Computed values

## Hf2ZrTiO8 (space group I-4), neutral hafnium antisite on the titanium site (Hf_Ti), 48-atom supercell, elemental reference states
DFT (PBEsol) results
energy of formation: -0.91 eV